Computed values

When Mo2SSe2Te (P3m1) (P3m1 order with 23% unlike pairs) is calculated with r2SCAN+D3(BJ), the energy relative to the P3m1 order with 31% unlike pairs is -7.113 meV/atom.